- reaction Hf(CH3O)(MeCp)2(CH3)(NH)* + H* → Hf(CH3O)(MeCp)2(NH)* + CH4* on Hf/N-terminated HfN(100): harmonic transition-state theory on RPBE//rev-vdW-DF2 (remark: a much lower path may exist) log10 of the forward rate constant in s⁻¹ (200 °C, per site at unit coverages) -12.8, log10 of the forward rate constant in s⁻¹ (300 °C, per site at unit coverages) -8.2, log10 of the forward rate constant in s⁻¹ (400 °C, per site at unit coverages) -4.9, log10 of the backward rate constant in s⁻¹ (300 °C, per site at unit coverages) -10.8
- the reaction Rh(CH2CHCH2)(CH2CHCH)* → Rh(CH2CHCH2)* + CH2CHCH* on Rh(100): harmonic transition-state theory on optB88-vdW//rev-vdW-DF2 (remark: the same calculation in rev-vdW-DF2 missed its lab check on barriers) log10 of the forward rate constant in s⁻¹ (200 °C) 10.4, log10 of the forward rate constant in s⁻¹ (300 °C) 10.8, log10 of the forward rate constant in s⁻¹ (400 °C) 11.1, log10 of the backward rate constant in s⁻¹ (300 °C, per site at unit coverages) 11.2
- the reaction Cu(iPr-amd)* → Cu* + iPr-amd* on Al-terminated θ-CuAl2(001) precovered with 2.7 CH3CH(CH2)CH3 per nm², 1.83 nm² cell, iPr-amd: N,N'-diisopropylacetamidinate: harmonic transition-state theory on optB88-vdW//rev-vdW-DF2 (remark: the same calculation in rev-vdW-DF2 missed its lab check on clean surfaces' barriers; the surface itself rearranges; the layer rearranges into a lower form than its reference; counts from the reactant's rearranged layer; the search may have missed a lower arrangement of the layer; may be too fast, as any rise to the separated fragments isn't counted) log10 of the forward rate constant in s⁻¹ (200 °C) 5.0, log10 of the forward rate constant in s⁻¹ (300 °C) 6.3, log10 of the forward rate constant in s⁻¹ (400 °C) 7.2
- the reaction Al(CH3CH(CH2)CH3)Cl* → Al(CH3CH(CH2)CH3)* + Cl* on Al/Ru-terminated RuAl(110): harmonic transition-state theory on RPBE//rev-vdW-DF2 log10 of the forward rate constant in s⁻¹ (200 °C) 12.0, log10 of the forward rate constant in s⁻¹ (300 °C) 12.1, log10 of the forward rate constant in s⁻¹ (400 °C) 12.2, log10 of the backward rate constant in s⁻¹ (300 °C, per site at unit coverages) 11.2